Calculated properties

Formula  Symmetry  System  Method  Specific surface energy [J/m^2]
La$_{3}$Ir$_{2}$PtSn$_{3}$  P$\bar{6}$2m  (10$\bar{1}$0) surface, 19.4 Å film  DFT (PBEsol)  1.2
FrInO$_{2}$  I$\bar{4}$2d  (1 1 0) surface, 20.2 Å film  r2SCAN+rVV10  0.9